Computed values

- SrCuP (space group P6$_{3}$/mmc, no. 194), neutral copper antisite on the phosphorus site (Cu$_{\mathrm{P}}$), 24-atom cell, from the pure elements: DFT-PBE (remark: doubtful: it includes the strain energy of another functional's geometry) formation energy 3.05 eV
- hexagonal close-packed rhenium, neutral single vacancy (V$_{\mathrm{Re}}$), 36-atom cell, from the pure elements: EAM (force field) formation energy 3.49 eV